Computed values

At the RPBE level, ordered Ge0.75Si0.25 (No. 31) shows a heat of formation of 0.04 eV atom⁻¹.